First-principles data

crystal	symmetry	system	method	remark	result
Nb2VHfN4	P2/m, No. 10	on the lattice of HfTaNb2N4	DFT-LDA	-	average nearest-neighbour interatomic distance 2.169 Å; ⟨dNN⟩ (V site, 6-fold coordination) 2.146 Å
In3ScO6	R3, No. 146	+2% uniaxial strain along [11-20], other dimensions held	DFT-LDA	-	average nearest-neighbour interatomic distance 2.099 Å; distance from oxygen to the closest atom in its first coordination shell 2.061 Å; maximum first-shell O–neighbour separation r_max 2.276 Å
VSi	Cmmm, No. 65	on the lattice of TiSi	GGA-PBEsol	-	average nearest-neighbour interatomic distance 2.623 Å; ⟨dNN⟩ (V site, 12-fold coordination) 2.718 Å
potassium selenide	Fm-3m, No. 225	on the lattice of Rb2Se	r2SCAN meta-GGA	-	average nearest-neighbour interatomic distance 3.487 Å; ⟨dNN⟩ (K site, 4-fold coordination) 3.487 Å
Zr2Ti3N5	I4/mmm	+1.5% biaxial strain in the (001) plane, other dimensions held	GGA-PBEsol	-	average nearest-neighbour interatomic distance 2.140 Å; distance from zirconium to the closest atom in its first coordination shell 2.210 Å; maximum first-shell Zr–neighbour separation r_max 2.225 Å
Ga3As2Sb	Imm2, No. 44	-	GGA-PBEsol	-	average nearest-neighbour interatomic distance 2.480 Å; lattice parameter a 4.116 Å; lattice constant b 12.33 Å; c-axis length 5.801 Å; ⟨dNN⟩ (Ga site, 4-fold coordination) 2.518 Å
ReO3-type tungsten trioxide	-	+1.5% biaxial strain in the (110) plane, other dimensions held	GGA-PBEsol	-	average nearest-neighbour interatomic distance 1.918 Å; distance from tungsten to the closest atom in its first coordination shell 1.915 Å; maximum first-shell W–neighbour separation r_max 1.929 Å
ordered W0.25Mo0.75Se0.5Te1.5	Pm, No. 6	+1% biaxial strain in the (001) plane, other dimensions held	rev-vdW-DF2	-	average nearest-neighbour interatomic distance 2.646 Å; distance from selenium to the closest atom in its first coordination shell 2.548 Å; maximum first-shell Se–neighbour separation r_max 2.571 Å
CoFe4Mn3	C2/m, No. 12	+2% uniaxial strain along [100], other dimensions held	GGA-PBEsol	doubtful	average nearest-neighbour interatomic distance 2.425 Å; distance from iron to the closest atom in its first coordination shell 2.425 Å; maximum first-shell Fe–neighbour separation r_max 2.438 Å
manganese pyrophosphate	P21/c, No. 14	+1.6% biaxial strain in the (001) plane, other dimensions held	DFT-LDA	not the ground state	average nearest-neighbour interatomic distance 1.639 Å; distance from manganese to the closest atom in its first coordination shell 2.095 Å; maximum first-shell Mn–neighbour separation r_max 2.279 Å
Cu2InGaO4	P-3m1	+2.25% shear strain between [1-100] and [0001]	GGA-PBEsol	-	average nearest-neighbour interatomic distance 1.899 Å; distance from gallium to the closest atom in its first coordination shell 2.046 Å; maximum first-shell Ga–neighbour separation r_max 2.049 Å
alpha-Sr3P2O8	R-3m	+2% uniaxial strain along [11-20], other dimensions held	r2SCAN meta-GGA	-	average nearest-neighbour interatomic distance 1.760 Å; distance from strontium to the closest atom in its first coordination shell 2.436 Å; maximum first-shell Sr–neighbour separation r_max 2.802 Å
Al5InN6	P3m1, No. 156	+3.6% shear strain between [0001] and [11-20]	GGA-PBEsol	-	average nearest-neighbour interatomic distance 1.907 Å; distance from nitrogen to the closest atom in its first coordination shell 1.876 Å; maximum first-shell N–neighbour separation r_max 2.062 Å
NbTa2SbO10	Pm, No. 6	+2% uniaxial strain along [100], other dimensions held	GGA-PBE	-	average nearest-neighbour interatomic distance 1.912 Å; distance from tantalum to the closest atom in its first coordination shell 1.848 Å; maximum first-shell Ta–neighbour separation r_max 2.251 Å
ordered W0.25Mo0.75Te2	Pmm2, No. 25	+1.6% biaxial strain in the (010) plane, other dimensions held	rev-vdW-DF2	-	average nearest-neighbour interatomic distance 2.744 Å; distance from molybdenum to the closest atom in its first coordination shell 2.743 Å; maximum first-shell Mo–neighbour separation r_max 2.746 Å
Ti2TaBa3O9	P4/mmm, No. 123	+2% uniaxial strain along [110], other dimensions held	GGA-PBE	-	average nearest-neighbour interatomic distance 2.181 Å; distance from barium to the closest atom in its first coordination shell 2.807 Å; maximum first-shell Ba–neighbour separation r_max 3.008 Å
tetragonal platinum(II) oxide	-	on the lattice of PdO	r2SCAN meta-GGA	-	average nearest-neighbour interatomic distance 2.034 Å; ⟨dNN⟩ (Pt site, 4-fold coordination) 2.034 Å
Ge2Sb2Se2Te3	Cm, No. 8	+2.4% biaxial strain in the (001) plane, other dimensions held	GGA-PBEsol	-	average nearest-neighbour interatomic distance 2.755 Å; distance from antimony to the closest atom in its first coordination shell 2.898 Å; maximum first-shell Sb–neighbour separation r_max 3.109 Å
manganese(II) bromide	P-1, No. 2	on the lattice of CrBr2	rev-vdW-DF2	-	average nearest-neighbour interatomic distance 2.619 Å; ⟨dNN⟩ (Mn site, 4-fold coordination) 2.624 Å
ordered Sc0.75Al0.25N	Cmmm, No. 65	+1.6% biaxial strain in the (001) plane, other dimensions held	GGA-PBEsol	-	average nearest-neighbour interatomic distance 2.187 Å; distance from scandium to the closest atom in its first coordination shell 2.205 Å; maximum first-shell Sc–neighbour separation r_max 2.269 Å
Si6GeC5	P31m, No. 157	+2% biaxial strain in the (0001) plane, other dimensions held	GGA-PBE	-	average nearest-neighbour interatomic distance 1.972 Å; distance from germanium to the closest atom in its first coordination shell 2.301 Å; maximum first-shell Ge–neighbour separation r_max 2.305 Å
SnTiZn2O6	R3, No. 146	on the lattice of Cd2TiSnO6	GGA-PBEsol	-	average nearest-neighbour interatomic distance 1.967 Å; ⟨dNN⟩ (Zn site, 6-fold coordination) 2.354 Å
ordered AlTe0.25Se0.5S0.25	P3m1, No. 156	+2.25% shear strain between [1-100] and [0001]	PBE+D3(BJ)	-	average nearest-neighbour interatomic distance 2.471 Å; distance from selenium to the closest atom in its first coordination shell 2.463 Å; maximum first-shell Se–neighbour separation r_max 2.465 Å
Ni2Pt3MnPd2	Cmmm, No. 65	on the lattice of Fe2MnPt3Ni2	GGA-PBEsol	-	average nearest-neighbour interatomic distance 2.594 Å; ⟨dNN⟩ (Pd site, 12-fold coordination) 2.628 Å
ordered W0.5Mo0.5	R-3m, No. 166	on the lattice of NbMo	GGA-PBEsol	-	average nearest-neighbour interatomic distance 2.711 Å; ⟨dNN⟩ (W site, 6-fold coordination) 2.711 Å
ordered Cu3Sn0.5Ge0.5	Pmm2, No. 25	+3% uniaxial strain along [001], other dimensions held	GGA-PBE	-	average nearest-neighbour interatomic distance 2.644 Å; distance from copper to the closest atom in its first coordination shell 2.616 Å; maximum first-shell Cu–neighbour separation r_max 3.004 Å
PdPtSi4	R-3m, No. 166	+3% shear strain between [1-100] and [0001]	GGA-PBE	-	average nearest-neighbour interatomic distance 2.519 Å; distance from platinum to the closest atom in its first coordination shell 2.520 Å; maximum first-shell Pt–neighbour separation r_max 2.626 Å
PbAg4Sb2	R-3m	on the lattice of NaAg4Sb2	GGA-PBE	-	average nearest-neighbour interatomic distance 2.928 Å; ⟨dNN⟩ (Pb site, 14-fold coordination) 3.591 Å
GaAgSeTe	R3m, No. 160	on the lattice of InGaSeTe	PBE+D3(BJ)	-	average nearest-neighbour interatomic distance 2.611 Å
ordered ZnGe0.5Si0.5N2	P21, No. 4	+6.75% shear strain between [001] and [010]	r2SCAN meta-GGA	-	average nearest-neighbour interatomic distance 1.840 Å; distance from germanium to the closest atom in its first coordination shell 1.830 Å; maximum first-shell Ge–neighbour separation r_max 1.870 Å
ordered Hf0.5Ti0.5I4	P2, No. 3	+1% uniaxial strain along [100], other dimensions held	PBE+D3(BJ)	-	average nearest-neighbour interatomic distance 2.710 Å; distance from titanium to the closest atom in its first coordination shell 2.579 Å; maximum first-shell Ti–neighbour separation r_max 2.952 Å
ordered Hf0.25Ti0.75N	Cmmm, No. 65	+2.25% shear strain between [100] and [010]	r2SCAN meta-GGA	-	average nearest-neighbour interatomic distance 2.143 Å; distance from titanium to the closest atom in its first coordination shell 2.126 Å; maximum first-shell Ti–neighbour separation r_max 2.162 Å